crystal  method  length of the breaking Cu-C bond in the transition state [Å]  transition-state imaginary-mode wavenumber with immobile slab atoms, sign dropped [cm⁻¹]  net Bader charge of the adsorbate at the transition state [e]  E_ZPE(TS) − E_ZPE(IS) [eV]
reaction Cu(Cp)* → Cu* + (Cp)* on Cu(111)  rev-vdW-DF2  2.59  60  -0.26  -0.06